DFT results

Ba2AuIn3 (Cm), -1.5% biaxial strain in the (001) plane by DFT-PBEsol (remark: without LO-TO splitting) -> highest-frequency Γ mode without LO–TO splitting 145 1/cm
WC-type ZrS (P-6m2) by PET-OMAD-S (machine-learned potential) (remark: without LO-TO splitting) -> highest-frequency Γ mode without LO–TO splitting 329 1/cm
Pb<sub>3</sub>SnSTe<sub>3</sub> (R3m, No. 160), +1% uniaxial strain along [0001] by DFT-PBEsol (remark: without LO-TO splitting) -> highest-frequency Γ mode without LO–TO splitting 181 1/cm
Ag<sub>6</sub>InSn (Fm-3m, No. 225) by DFT-PBEsol (remark: without LO-TO splitting) -> highest-frequency Γ mode without LO–TO splitting 164 1/cm